Formula  Symmetry  Functional  Result
L12 Ag$_{3}$Au  -  EAM (force field)  shear modulus (VRH average) 34.29 GPa; Young's modulus (Voigt–Reuss–Hill average) 93.40 GPa; mixing energy relative to Ag and Au in the Fm$\bar{3}$m structure 10.36 meV atom⁻¹
orthorhombic Co1 Mn1 Ni2  Pmmm  MEAM (force field)  shear modulus (VRH average) 72.25 GPa; Young's modulus (Voigt–Reuss–Hill average) 191.4 GPa